Simulation summary

r2SCAN predicts that rock-salt SnAs (at 3 GPa) has a density of states N(E) averaged over approximately EF ± 0.2 eV of 0.291 states/eV per atom and an avg. Fermi velocity vF of 15.69 10⁵ m/s. PBEsol gives tetragonal AuCuSb [P4/nmm] a lattice constant a of 4.210 Å, a lattice constant c of 6.251 Å, a density of 11.46 g/cm³ and an average nearest-neighbor distance ⟨dNN⟩ of 2.614 Å. PBE predicts that monoclinic Mn2FeO3 [P2/m] ((001)-plane biaxial strain: -2.25%, cell clamped out of plane) has a density of states N(E) averaged over approximately EF ± 0.4 eV of 0.688 states/eV per atom, a degree of spin polarisation around EF of -16.71 %, a largest on-site spin moment of 4.269 μ_B, an elastic strain energy of 10.63 meV per atom and an average in-plane stress (tensile positive) of -6.719 GPa. GFN1-xTB (tight binding) predicts that trigonal GeSi5 [P3m1] (at 4 GPa) has a minimum optical phonon frequency ω_min at the Γ point (imaginary modes negative) of 49.61 cm^-1.